Within PBEsol, rock-salt HfN in Fm-3m, #225 is found to have a transverse speed of sound in a polycrystal of 3.473 km/s and an elastic Debye temperature of 511.7 K. Experimentally, it has a Debye temperature of 291 K (NaCl type, 298 K, diffraction, X-ray Debye-Waller factors).
Within PBEsol, In3CuAs2Se2 in P-4m2, #115 (uniaxial [110] strain of +3%, laterally clamped) is found to have a mean distance to the nearest neighbour of 2.568 Å, a shortest distance from Se to its first shell of neighbours of 2.445 Å and a longest distance from Se to its first shell of neighbours of 2.664 Å.
Within PBE, HgZnS2 in Cm is found to have a volume of 23.3 Å³ per atom.
Pt2SiGe in Pmc21 (+1.5% uniaxial strain along [100]) was studied in PBE, where its density of states within about 0.2 eV of the Fermi level equals 0.245 states/eV per atom, its energy relative to the unstrained cell equals 1.298 meV/atom and its uniaxial stress, positive in tension equals 1.884 GPa.
Within PBEsol, NbMo3Si3Ge in Pm is found to have a mean distance from the Mo site to its 12 nearest neighbours of 2.815 Å.
Within PBEsol, MoVNbO8 in Cm, #8 ([001] axis strained uniaxially by +2%) is found to have a mean electron mass of 1.13 electron masses.
Within PBEsol, HfGeSi2O8 in I-4m2 (+2% biaxial strain in the (110) plane) is found to have a volume of 10.3 Å³ per atom.
Within SevenNet-l3i5 (machine-learned potential), MnCuV2O7 in C2 is found to have a bulk modulus of 50 GPa.